Simulation summary

(110) cubic Ga2Pd surface in Fm-3m, No. 225
functional: r2SCAN meta-GGA
surface energy γ: 1.06 J/m2

Y3Zr2N4 in C2/m
functional: the RPA on formation and cohesion (on r2SCAN's orbitals)
remark: from hcp Zr
ACFDT-RPA formation energy: -1.66 eV/atom

tetragonal Au8Ir in I4/mmm, No. 139
functional: r2SCAN meta-GGA
G-modulus: 17 GPa
elastic modulus: 51 GPa

hexagonal GeN2Sc3 in P63/mmc, No. 194
functional: r2SCAN+rVV10
theoretical band-gap energy: 0.00 eV

tetragonal CrF6Hf in I4/mmm, No. 139
functional: r2SCAN+U
maximum on-site magnetic moment: 3.17 Bohr magnetons
magnetization: 0.00 T
energy advantage of parallel spin alignment over the best alternative arrangement: -1 meV per magnetic atom

orthorhombic CaO3V in Pnma, No. 62
functional: HSE06 hybrid DFT
theoretical band-gap energy: 1.67 eV

trigonal Sb2Se in P-3m1, No. 164
functional: rev-vdW-DF2
density ρ: 6.15 g/cm³
formation energy with respect to competing phases: 5 meV/atom
DOS at EF: 0.06 per eV per atom

(112) monoclinic Fe5Ge2 surface in C2/m, No. 12
functional: r2SCAN+rVV10
electron work function: 4.66 eV